Computed values

r2SCAN predicts that a freestanding 0.61-nm-thick (111)-oriented thin film of CoSi2 [Fm-3m] (6-atomic-layer slab, Si-terminated on both sides, unrelaxed spacing of 0.77 Å to the subsurface Co layer, ordered O adlayer of 8.2 atoms/nm² on the top surface) (remark: not checked against measurements) has a [E(slab + n O) − E(slab) − (n/2) E(O2)]/n without ZPE of -2.48 eV.
PBEsol on rescaled r²SCAN geometries predicts that a freestanding 1.18-nm-thick (111)-oriented thin film of Al3Sc [Pm-3m] (5-atomic-layer slab, ordered O adsorption on the top side at a coverage of 3.5 × 10¹⁴ atoms/cm²) (remark: not checked against measurements) has a [E(slab + n O) − E(slab) − (n/2) E(O2)]/n without ZPE of -4.65 eV.
RPBE on rescaled r²SCAN geometries gives a free-standing 1.24 nm thick (111) film of Cu [Fm-3m] (6 atomic layers, with 9 O atoms/nm² adsorbed in an ordered layer on the top face) (remark: not checked against measurements) a [E(slab + n O) − E(slab) − (n/2) E(O2)]/n without ZPE of -0.75 eV.